First-principles data

Q: What does r2SCAN+U give for Mn2P4O13 (C2221)?
A: The 3d orbital population per Mn atom (occupied states) is 4.8, the barycentre of the filled part of the Mn 3d band referenced to the valence band edge E_v is -3.42 eV, the 3p orbital population per P atom (occupied states) is 1.1, the barycentre of the filled part of the P 3p band referenced to the valence band edge E_v is -6.00 eV, the 2p orbital population per O atom (occupied states) is 5.0 and the barycentre of the filled part of the O 2p band referenced to the valence band edge E_v is -3.43 eV.

Task: estimate the r²SCAN result for RhZr3Se (Cmcm).
Answer: 4d orbital population per Zr atom (occupied states) 3.0, DOS-weighted average of E − E_F over occupied Zr 4d states -2.30 eV, 4d orbital population per Rh atom (occupied states) 8.2, DOS-weighted average of E − E_F over occupied Rh 4d states -3.28 eV, 4p orbital population per Se atom (occupied states) 4.4 and DOS-weighted average of E − E_F over occupied Se 4p states -5.41 eV

Q: What does r²SCAN give for Cu4Sr3Si4 (Immm)?
A: The 3d orbital population per Cu atom (occupied states) is 9.7, the DOS-weighted average of E − E_F over occupied Cu 3d states is -3.29 eV, the 3p orbital population per Si atom (occupied states) is 3.6 and the DOS-weighted average of E − E_F over occupied Si 3p states is -2.42 eV.

Q: What does r²SCAN give for Pb3ZnLa5 (P63/mcm)?
A: The 5d orbital population per La atom (occupied states) is 2.1, the DOS-weighted average of E − E_F over occupied La 5d states is -1.41 eV, the 4f orbital population per La atom (occupied states) is 0.1, the DOS-weighted average of E − E_F over occupied La 4f states is -0.99 eV, the 3d orbital population per Zn atom (occupied states) is 9.9 and the DOS-weighted average of E − E_F over occupied Zn 3d states is -7.40 eV.

Q: What does r2SCAN+U+rVV10 give for TcFe2I8 (C2/m)?
A: The 3d orbital population per Fe atom (occupied states) is 6.3, the barycentre of the filled part of the Fe 3d band referenced to the valence band edge E_v is -4.07 eV, the 4d orbital population per Tc atom (occupied states) is 5.5, the barycentre of the filled part of the Tc 4d band referenced to the valence band edge E_v is -2.98 eV, the 5p orbital population per I atom (occupied states) is 5.3 and the barycentre of the filled part of the I 5p band referenced to the valence band edge E_v is -1.95 eV.

Task: estimate the r2SCAN+rVV10 result for V2Te3 (C2/m).
Answer: 3d orbital population per V atom (occupied states) 3.9, barycentre of the filled part of the V 3d band referenced to the valence band edge E_v -1.69 eV, 5s orbital population per Te atom (occupied states) 1.8, barycentre of the filled part of the Te 5s band referenced to the valence band edge E_v -11.30 eV, 5p orbital population per Te atom (occupied states) 4.3 and barycentre of the filled part of the Te 5p band referenced to the valence band edge E_v -2.93 eV

Task: estimate the r2SCAN+U result for AgCd2CoF8 (Cmmm).
Answer: 4d orbital population per Ag atom (occupied states) 9.5, DOS-weighted average of E − E_F over occupied Ag 4d states -2.29 eV, 4d orbital population per Cd atom (occupied states) 9.9, DOS-weighted average of E − E_F over occupied Cd 4d states -6.68 eV, 3d orbital population per Co atom (occupied states) 6.9 and DOS-weighted average of E − E_F over occupied Co 3d states -3.55 eV

Task: estimate the r²SCAN result for PtNi3Ca2Sb4 (P-4m2).
Answer: 3d orbital population per Ni atom (occupied states) 9.0, DOS-weighted average of E − E_F over occupied Ni 3d states -1.89 eV, 5d orbital population per Pt atom (occupied states) 9.2, DOS-weighted average of E − E_F over occupied Pt 5d states -3.63 eV, 5s orbital population per Sb atom (occupied states) 1.7 and DOS-weighted average of E − E_F over occupied Sb 5s states -10.01 eV

Q: What does r2SCAN+rVV10 give for SnInAuSe3 (Cmcm)?
A: The 5d orbital population per Au atom (occupied states) is 9.6, the barycentre of the filled part of the Au 5d band referenced to the valence band edge E_v is -4.44 eV, the 5s orbital population per In atom (occupied states) is 1.0, the barycentre of the filled part of the In 5s band referenced to the valence band edge E_v is -6.63 eV, the 5p orbital population per In atom (occupied states) is 1.6 and the 5s orbital population per Sn atom (occupied states) is 1.8.

Task: estimate the r2SCAN+rVV10 result for Hg6As2ICl2 (P-1).
Answer: 5p orbital population per I atom (occupied states) 5.6, DOS-weighted average of E − E_F over occupied I 5p states -2.88 eV, 3p orbital population per Cl atom (occupied states) 5.7 and DOS-weighted average of E − E_F over occupied Cl 3p states -3.73 eV

Task: estimate the r2SCAN+rVV10 result for TlPbGeTe3 (P21/m).
Answer: 6s orbital population per Tl atom (occupied states) 1.9, DOS-weighted average of E − E_F over occupied Tl 6s states -5.35 eV, 6p orbital population per Tl atom (occupied states) 1.1, 6s orbital population per Pb atom (occupied states) 1.9, DOS-weighted average of E − E_F over occupied Pb 6s states -7.78 eV and 6p orbital population per Pb atom (occupied states) 1.8

Task: estimate the r²SCAN result for Ir2FeW (Pmmm).
Answer: 5d orbital population per W atom (occupied states) 4.9, DOS-weighted average of E − E_F over occupied W 5d states -3.48 eV, 3d orbital population per Fe atom (occupied states) 6.6, DOS-weighted average of E − E_F over occupied Fe 3d states -3.09 eV, 5d orbital population per Ir atom (occupied states) 7.9 and DOS-weighted average of E − E_F over occupied Ir 5d states -3.54 eV

Q: What does r²SCAN give for Pd2GeSb (P21/c)?
A: The 5s orbital population per Sb atom (occupied states) is 1.7, the DOS-weighted average of E − E_F over occupied Sb 5s states is -9.67 eV, the 5p orbital population per Sb atom (occupied states) is 3.2 and the DOS-weighted average of E − E_F over occupied Sb 5p states is -3.82 eV.

Q: What does r2SCAN+rVV10 give for C6H6MnO6S (Pnma)?
A: The 3d orbital population per Mn atom (occupied states) is 5.2, the barycentre of the filled part of the Mn 3d band referenced to the valence band edge E_v is -1.65 eV, the 1s orbital population per H atom (occupied states) is 0.5, the barycentre of the filled part of the H 1s band referenced to the valence band edge E_v is -7.83 eV, the 2p orbital population per C atom (occupied states) is 2.3 and the barycentre of the filled part of the C 2p band referenced to the valence band edge E_v is -5.72 eV.

Task: estimate the r²SCAN result for La2Co3 (Cmce).
Answer: 5d orbital population per La atom (occupied states) 2.5, DOS-weighted average of E − E_F over occupied La 5d states -2.18 eV, 4f orbital population per La atom (occupied states) 0.2, DOS-weighted average of E − E_F over occupied La 4f states -1.63 eV, 3d orbital population per Co atom (occupied states) 7.8 and DOS-weighted average of E − E_F over occupied Co 3d states -2.43 eV

Q: What does r²SCAN give for Pt9Pd2Sb (P4/mmm)?
A: The 5p orbital population per Sb atom (occupied states) is 3.0 and the DOS-weighted average of E − E_F over occupied Sb 5p states is -5.97 eV.

Task: estimate the r²SCAN result for In2NiBa (Cmcm).
Answer: 5p orbital population per Ba atom (occupied states) 5.9, DOS-weighted average of E − E_F over occupied Ba 5p states -13.89 eV, 3d orbital population per Ni atom (occupied states) 9.0, DOS-weighted average of E − E_F over occupied Ni 3d states -1.43 eV, 5s orbital population per In atom (occupied states) 1.3 and DOS-weighted average of E − E_F over occupied In 5s states -5.54 eV

Q: What does r²SCAN give for ZnIr4La (P-6m2)?
A: The 5d orbital population per La atom (occupied states) is 2.3, the DOS-weighted average of E − E_F over occupied La 5d states is -3.04 eV, the 4f orbital population per La atom (occupied states) is 0.2, the DOS-weighted average of E − E_F over occupied La 4f states is -1.85 eV, the 5d orbital population per Ir atom (occupied states) is 8.0 and the DOS-weighted average of E − E_F over occupied Ir 5d states is -3.02 eV.

Task: estimate the r2SCAN+U result for Pd2FeF8 (C2/m).
Answer: 3d orbital population per Fe atom (occupied states) 5.5, DOS-weighted average of E − E_F over occupied Fe 3d states -7.41 eV, 4d orbital population per Pd atom (occupied states) 8.1, DOS-weighted average of E − E_F over occupied Pd 4d states -2.65 eV, 2p orbital population per F atom (occupied states) 5.6 and DOS-weighted average of E − E_F over occupied F 2p states -4.76 eV

Task: estimate the r²SCAN result for Al2Zn15Mg2 (R-3m).
Answer: 3d orbital population per Zn atom (occupied states) 10, DOS-weighted average of E − E_F over occupied Zn 3d states -8.02 eV, 3p orbital population per Al atom (occupied states) 3.3 and DOS-weighted average of E − E_F over occupied Al 3p states -3.92 eV

Task: estimate the r²SCAN result for Sn2RuLa (Cmcm).
Answer: 5s orbital population per Sn atom (occupied states) 1.3, DOS-weighted average of E − E_F over occupied Sn 5s states -7.59 eV, 5p orbital population per Sn atom (occupied states) 2.6 and DOS-weighted average of E − E_F over occupied Sn 5p states -2.79 eV

Task: estimate the r²SCAN result for AgGdPbS3 (C2/m).
Answer: 4f orbital population per Gd atom (occupied states) 7.1, barycentre of the filled part of the Gd 4f band referenced to the valence band edge E_v -4.76 eV, 3p orbital population per S atom (occupied states) 4.8 and barycentre of the filled part of the S 3p band referenced to the valence band edge E_v -2.56 eV

Q: What does r2SCAN+rVV10 give for C8H12Br2O (P-1)?
A: The 2p orbital population per C atom (occupied states) is 2.9, the barycentre of the filled part of the C 2p band referenced to the valence band edge E_v is -4.49 eV, the 1s orbital population per H atom (occupied states) is 0.7, the barycentre of the filled part of the H 1s band referenced to the valence band edge E_v is -4.77 eV, the 2p orbital population per O atom (occupied states) is 4.4 and the barycentre of the filled part of the O 2p band referenced to the valence band edge E_v is -3.16 eV.

Task: estimate the r²SCAN result for LaBi2F11 (Ibam).
Answer: 6p orbital population per Bi atom (occupied states) 0.9, DOS-weighted average of E − E_F over occupied Bi 6p states -5.06 eV, 2p orbital population per F atom (occupied states) 5.5 and DOS-weighted average of E − E_F over occupied F 2p states -3.18 eV

Task: estimate the r²SCAN result for La3GeSi (Pmmn).
Answer: 5d orbital population per La atom (occupied states) 2.2, DOS-weighted average of E − E_F over occupied La 5d states -1.59 eV, 4f orbital population per La atom (occupied states) 0.1, DOS-weighted average of E − E_F over occupied La 4f states -1.24 eV, 4s orbital population per Ge atom (occupied states) 1.3 and DOS-weighted average of E − E_F over occupied Ge 4s states -8.21 eV

Task: estimate the r2SCAN+U result for Rh2O3(II)-type iron sesquioxide (Pbcn).
Answer: 3d orbital population per Fe atom (occupied states) 5.7, barycentre of the filled part of the Fe 3d band referenced to the valence band edge E_v -5.79 eV, 2p orbital population per O atom (occupied states) 5.2 and barycentre of the filled part of the O 2p band referenced to the valence band edge E_v -3.08 eV

Q: What does r²SCAN give for InNi2As (Pbcm)?
A: The 3d orbital population per Ni atom (occupied states) is 8.9, the DOS-weighted average of E − E_F over occupied Ni 3d states is -2.13 eV, the 5s orbital population per In atom (occupied states) is 1.3, the DOS-weighted average of E − E_F over occupied In 5s states is -5.72 eV, the 5p orbital population per In atom (occupied states) is 2.1 and the DOS-weighted average of E − E_F over occupied In 5p states is -3.59 eV.

Q: What does r²SCAN give for OsPaCsO6 (Imma)?
A: The 5d orbital population per Os atom (occupied states) is 5.0, the DOS-weighted average of E − E_F over occupied Os 5d states is -5.37 eV, the 2p orbital population per O atom (occupied states) is 4.7 and the DOS-weighted average of E − E_F over occupied O 2p states is -3.62 eV.

Task: estimate the r²SCAN result for Ir4Ba11O24 (I41/a).
Answer: 5p orbital population per Ba atom (occupied states) 5.9, barycentre of the filled part of the Ba 5p band referenced to the valence band edge E_v -11.23 eV, 5d orbital population per Ir atom (occupied states) 6.0, barycentre of the filled part of the Ir 5d band referenced to the valence band edge E_v -5.27 eV, 2p orbital population per O atom (occupied states) 5.1 and barycentre of the filled part of the O 2p band referenced to the valence band edge E_v -2.52 eV

Q: What does r2SCAN+rVV10 give for SrSe3 (P-421m)?
A: The 4p orbital population per Se atom (occupied states) is 4.5 and the barycentre of the filled part of the Se 4p band referenced to the valence band edge E_v is -2.56 eV.

Task: estimate the r²SCAN result for Th2LaLiN4 (Cmcm).
Answer: 5d orbital population per La atom (occupied states) 1.5, barycentre of the filled part of the La 5d band referenced to the valence band edge E_v -1.98 eV, 4f orbital population per La atom (occupied states) 0.2, barycentre of the filled part of the La 4f band referenced to the valence band edge E_v -1.46 eV, 6d orbital population per Th atom (occupied states) 1.8 and barycentre of the filled part of the Th 6d band referenced to the valence band edge E_v -2.35 eV

Task: estimate the r2SCAN+rVV10 result for C10H14MnN8O2 (P-1).
Answer: 3d orbital population per Mn atom (occupied states) 5.2, barycentre of the filled part of the Mn 3d band referenced to the valence band edge E_v -1.64 eV, 2p orbital population per C atom (occupied states) 2.4, barycentre of the filled part of the C 2p band referenced to the valence band edge E_v -6.09 eV, 2p orbital population per O atom (occupied states) 4.7 and barycentre of the filled part of the O 2p band referenced to the valence band edge E_v -4.67 eV